[DFT (LDA)] W6Ta (I4/mmm, tetragonal), (101) slab, film thickness 9.4 Å: DOS within ~0.2 eV of E_F = 0.874 states/eV per atom
[DFT (r2SCAN)] PtCo4Fe (P6/mmm, hexagonal), (10-10) slab, film thickness 13.8 Å: DOS within ~0.2 eV of E_F = 0.712 states/eV per atom, spin polarisation in the vicinity of the Fermi level = -67.47 %, max. atomic spin moment m_s = 3.098 Bohr magnetons
[DFT (PBEsol)] CuGePSe (R3m, rhombohedral), (11-20) slab, film thickness 5.8 Å: DOS within ~0.2 eV of E_F = 0.480 states/eV per atom
[DFT (PBEsol)] In4NiSr (Cmcm, orthorhombic), (110) slab, film thickness 4.3 Å (remark: doubtful): DOS within ~0.2 eV of E_F = 0.737 states/eV per atom
[optB88-vdW] AgPd (P-6m2, hexagonal): DOS within ~0.2 eV of E_F = 0.472 states/eV per atom, Fermi-surface average of v_F = 6.504 10⁵ m/s
[hybrid DFT (HSE06)] RuMo2V3 (P4/mmm, tetragonal), (110) slab, film thickness 4.3 Å (remark: doubtful): DOS within ~0.2 eV of E_F = 0.768 states/eV per atom
[DFT (r2SCAN)] SnNbTa (I4mm, tetragonal), (100) slab, film thickness 12.3 Å: DOS within ~0.2 eV of E_F = 0.581 states/eV per atom
[DFT (PBEsol)] PdMoHf2 (P4/mmm, tetragonal), (110) slab, film thickness 4.7 Å: DOS within ~0.2 eV of E_F = 1.225 states/eV per atom
[rVV10] Zr3TaS8 (R-3m), sheet, 3 layers: DOS within ~0.2 eV of E_F = 0.360 states/eV per atom
[DFT (r2SCAN)] Ga2V6C (I4/mmm, tetragonal), (101) slab, film thickness 8.8 Å: DOS within ~0.2 eV of E_F = 0.754 states/eV per atom
[DFT (r2SCAN)] Sr2Ag2NiO2Se2 (I4/mmm), (100) surface, 4.0 Å film: DOS within ~0.2 eV of E_F = 0.180 states/eV per atom, spin polarisation in the vicinity of the Fermi level = -58.99 %, max. atomic spin moment m_s = 1.328 Bohr magnetons
[WC] MoIr3 (P63/mmc), (0001) surface, 8.7 Å film: DOS within ~0.2 eV of E_F = 0.780 states/eV per atom